{"compound": "amorphous Ga-Zn oxide (Ga:Zn = 5:1)", "system": "Ga atom (bonded to 5 O; 3.04 Å from the defect) at an O vacancy holding one H (charge -1; as H on metal; the missing O was bonded to 3 Ga; nearest metals Ga at 1.3 Å, Ga at 2.0 Å, Ga at 2.4 Å, Ga at 3.0 Å and Ga at 3.5 Å)", "method": "HSE06 on r2SCAN geometries", "remark": "such values missed their lab check; a learned potential made the glass; metals trap two of the electrons, and in HSE06 such forms are almost never as stable as charge +1", "⁷¹Ga quadrupole coupling constant (C_Q) [MHz]": -23.1}
{"compound": "Ag adatom on a freestanding 1T-phase SnS2 monolayer", "method": "r2SCAN+rVV10", "remark": "depends on the cell's size; a carrier spreads over the cell; not checked against measurements", "binding energy of the free neutral atom to the sheet (positive if bound) [eV]": 1.79}
{"compound": "elementary step HCOOH* + * → HCOO* + H* on Ru(10-11)", "method": "harmonic transition-state theory on rev-vdW-DF2", "remark": "this method missed its lab check on barriers", "log10 of the forward rate constant in s⁻¹ at 200 °C": 11.5, "log10 of the forward rate constant in s⁻¹ at 300 °C": 12.1, "log10 of the forward rate constant in s⁻¹ at 400 °C": 12.5, "log10 of the backward rate constant in site⁻¹ s⁻¹ at 300 °C and unit coverages": 1.4, "log10 γ at 300 °C, γ = reaction probability per gas-surface collision": 0.0}
{"compound": "amorphous InGaZnO_x (In/Ga/Zn molar ratio 1/3/6)", "system": "Zn atom (bonded to 4 O; to 5 O without the defect; 3.29 Å from the defect) at an O vacancy (charge +2; the missing O was bonded to 1 Ga and 3 Zn; nearest metals Ga at 2.1 Å, Zn at 2.4 Å, Zn at 2.4 Å, Zn at 2.6 Å and Zn at 2.9 Å)", "method": "HSE06 on r2SCAN geometries", "remark": "such values missed their lab check; a learned potential made the glass; includes a lasting rearrangement of the glass", "zinc-67 quadrupolar coupling C_Q [MHz]": 5.6}
{"compound": "ZnInGaO4", "space_group": "R3m", "system": "Al on Zn's site", "method": "r²SCAN", "Bader charge of the Al atom in charge state +1 [e]": 2.57}
{"compound": "CuZr2Si4", "space_group": "Cmcm, no. 63", "system": "r2SCAN structure, axes c < a < b", "method": "r2SCAN + Boltzmann transport with a constant relaxation time", "remark": "this method missed its lab check on Hall coefficients for a constant mean free path; a component's sign depends on the scattering that is assumed; so anisotropic that a polycrystal's value can lie far from the mean", "ordinary low-field Hall coefficient R_H for B ∥ a at 295 K (negative for electrons) [×10⁻¹⁰ m³/C]": 7.95, "weak-field ordinary Hall coefficient at 295 K with the magnetic field along the b axis [×10⁻¹⁰ m³/C]": -0.616, "low-field ordinary Hall coefficient R_H at 295 K for B ∥ c [×10⁻¹⁰ m³/C]": 11.6, "direction-averaged ordinary low-field Hall coefficient R_H at 295 K (negative for electrons) [×10⁻¹⁰ m³/C]": 6.30}
{"compound": "the reaction ScHCp2* → ScCp2* + H* on Al/Sc-terminated Al3Sc(111)", "method": "harmonic transition-state theory on RPBE//rev-vdW-DF2", "log10 of the forward rate constant in s⁻¹ at 200 °C": 12.8, "log10 of the forward rate constant in s⁻¹ at 300 °C": 12.9, "log10 of the forward rate constant in s⁻¹ at 400 °C": 12.9, "log10 of the backward rate constant in site⁻¹ s⁻¹ at 300 °C and unit coverages": 11.9}
{"compound": "Σ51 (551)[1-10] symmetric tilt grain boundary in rock-salt ZrN", "method": "LAK + Landauer transport", "remark": "the same calculation in r2SCAN missed its lab check on pure metals' clean boundaries", "RA [fΩ m²]": 0.643, "1 − T̄ (T̄ = mean electron transmission probability) [%]": 42.2, "areal Landauer conductance [×10¹⁵ S/m²]": 0.6565}
{"compound": "amorphous InGaZnO_x (In/Ga/Zn molar ratio 3/1/1)", "system": "H atom (neighbours Zn at 1.70 Å (which has 3 O), In at 1.88 Å (5 O); nearest O at 2.49 and 2.52 Å) at interstitial H (charge -1; as H on metal; nearest metals Zn at 1.7 Å, In at 1.9 Å, Zn at 2.3 Å, In at 2.7 Å and In at 3.3 Å)", "method": "r²SCAN", "remark": "such values missed their lab check, which had only other elements; a learned potential made the glass; usually not the lowest form at this charge; includes a lasting rearrangement of the glass", "²H quadrupole coupling constant C_Q [MHz]": 0.055, "η (EFG)": 0.41}
{"compound": "PdMgY", "space_group": "P-62m, no. 189", "system": "r2SCAN structure", "method": "HSE", "(ρ₀λ)_a, constant mean free path [×10⁻¹⁶ Ω m²]": 25.5, "(ρ₀λ)_c, constant mean free path [×10⁻¹⁶ Ω m²]": 10.1, "resistivity × mean free path (constant MFP, based on direction-averaged conductivity) [×10⁻¹⁶ Ω m²]": 17.0}
{"compound": "pristine Co(0001)", "system": "Mo atom (in F5Mo; bonded to 5 F, and to Co of the surface) of reacted MoF6 (split into F5Mo (on Co) and F (on Co)), coverage 1.19 per nm²", "method": "r2SCAN+rVV10", "remark": "other products may be lower", "smallest bonded Mo–F distance [Å]": 1.85, "longest Mo–F bond length [Å]": 2.04, "d(Mo–Co_surf) [Å]": 2.46, "vertical offset Δz from the highest non-H atom of the pre-adsorption surface [Å]": 2.2}
{"compound": "hydroxylated monoclinic HfO2(-111) with terminal and bridging OH densities of 2.3 and 2.3 nm⁻² respectively", "system": "loss peak (mostly the O-H stretch of hydrogen-bonded OH bonded to two Hf; the higher in wavenumber of 2 such) in the infrared difference spectrum (after less before, reacting groups only, field normal to the surface, 20 cm-1 line width) of the step (O)2HfCl2* + H2O → (O)2HfCl(OH)* + HCl (earlier: HfCl4 binds at O-H and loses Cl as HCl, then the grafted group loses Cl as HCl to another O-H), 1.3 nm² cell", "method": "r2SCAN+rVV10", "remark": "such values missed their lab check in r2SCAN+rVV10; the product may have lower forms", "harm. freq. [1/cm]": 3471}